1. single CO2 molecule on pristine unsupported hexagonal BL SiO2: rev-vdW-DF2 on r²SCAN+rVV10 geometries (remark: r2SCAN+rVV10 missed its lab check on the few such cases measured) physisorption binding energy Eb (negative for a bound state) -0.152 eV, energy at the in-pore minimum relative to the free gas 0.198 eV